First-principles data

1. K2AlF6, film with its surfaces parallel to the (10-10) planes, with a thickness of about 10 Å, orientation given in the ordered crystal's own axes: GGA-PBEsol lattice constant a 4.599 Å, lattice constant b 5.605 Å, mean distance to the nearest neighbour 2.009 Å, height between the outermost atoms 7.784 Å
2. Mg2ZnS2Se in Cmc21: HSE lattice constant a 12.03 Å, lattice constant b 6.986 Å, lattice constant c 6.541 Å
3. NbMoSe4 in Pmma: r²SCAN+D3(BJ) lattice constant a 12.85 Å, lattice constant b 3.382 Å, lattice constant c 5.860 Å, density 6.584 g/cm³, mean distance to the nearest neighbour 2.545 Å, mean distance from Mo to its 6 nearest neighbours 2.543 Å
4. V2Ir3Zn in P4/mmm, Au_Zn, 1 of 4 replaced: r²SCAN lattice constant a 2.787 Å, lattice constant c 10.76 Å, mean distance from the doped site to its 12 nearest neighbours 2.774 Å, change in volume per atom 1.963 %
5. tantalum monoarsenide (TaAs) in I41md, W_Ta, 1 of 18 replaced: r²SCAN lattice constant a 3.435 Å, lattice constant c 11.72 Å, mean distance from the doped site to its 6 nearest neighbours 2.591 Å, change in volume per atom -0.474 %
6. Hf3Ru4Fe in P4/mmm: GGA-PBEsol lattice constant a 3.172 Å, lattice constant c 12.42 Å
7. Y2Pd2In in P4/mbm, Li substituting for Pd, 1 in 12: r²SCAN lattice constant a 7.750 Å, lattice constant c 3.681 Å, mean distance from the doped site to its 9 nearest neighbours 2.991 Å, change in volume per atom 0.592 %
8. MoNi9Ga2 in P4/mmm: r²SCAN lattice constant a 3.561 Å, lattice constant c 10.61 Å